DFT results

CuIr (#59) by PET-OMAD-S (machine-learned potential) → bulk modulus 238 GPa
SnInAu₂ (#187) by PBEsol → bulk modulus 91 GPa